First-principles data

When Ti<sub>5</sub>MoC<sub>6</sub> (010) in C2/m (slab thickness = 4.6 Å) is calculated with r²SCAN, the workfunction is 3.89 eV.

We ran HSE06 on TaPt<sub>2</sub>Pd (001) in Pmmn (slab thickness = 14.5 Å) and found that its calculated electronic band gap is 0.00 eV.

When a thin film exposing the (110) face of GdHg (thickness: approx. 13 Å) is calculated with GGA-PBEsol, the workfunction is 3.46 eV.

We ran r²SCAN on a Zn<sub>Cu</sub> center in chalcopyrite copper aluminum ditelluride (sublattice concentration 1/8) and found that its calculated widest DOS gap near the Fermi level E<sub>F</sub> is 1.501 eV and its calculated electronic gap between occupied and empty levels is 0.000 eV. As measured, undoped CuAlTe2 (I-42d) has a band gap of 2.06 eV (approximate).

When a freestanding sheet of mercuric bromide in P-3m1 (1L nanosheet) is calculated with r²SCAN+D3(BJ), the E<sub>vac</sub> − E<sub>CBM</sub> is 4.74 eV.

We ran GAM on RaPbTeO<sub>6</sub> (11-20) in P312 (slab thickness = 11.0 Å) (remark: doubtful: it includes the strain energy of another functional's geometry) and found that its surface energy γ is 0.74 J/m2.

We ran HSE06 on CsAsH<sub>2</sub> (010) in Cm (slab thickness = 8.9 Å) and found that its calculated electronic band gap is 2.40 eV.

We ran GGA-PBEsol on a Cd<sub>Au</sub> center in K<sub>3</sub>Au<sub>3</sub>As<sub>2</sub> in R-3m (sublattice concentration 1/12) and found that its calculated widest DOS gap near the Fermi level E<sub>F</sub> is 0.754 eV and its calculated electronic gap between occupied and empty levels is 0.000 eV.

We ran r²SCAN on Pt<sub>2</sub>Ag<sub>3</sub> in P4<sub>2</sub>/m and found that its electronic density of states near the Fermi level (within about 0.2 eV) is 0.447 states/eV per atom.

We ran SevenNet-0 (machine-learned potential) on HfFeGe in I4/mmm and found that its polycrystalline shear modulus in the Voigt-Reuss-Hill approximation is 44.10 GPa, its Young's modulus (Voigt–Reuss–Hill average) is 121.0 GPa, its c<sub>11</sub> is 189.2 GPa, its c<sub>12</sub> is 156.1 GPa, its c<sub>13</sub> is 124.8 GPa and its c<sub>33</sub> is 230.2 GPa.

We ran r²SCAN on HfTiNbPd (110) in P4mm (slab thickness = 4.6 Å) and found that its surface energy γ is 1.94 J/m2.

When a v<sub>H</sub>[0] center (site 4 of 4) in ZnN<sub>2</sub>H<sub>4</sub>Te in P2<sub>1</sub> (supercell size: 32 atoms) is calculated with GGA-PBEsol (remark: doubtful: differences from other cells or methods may come from unequal k-meshes, smearings or other settings), the maximum site-projected spin moment is 0.235 μ_B.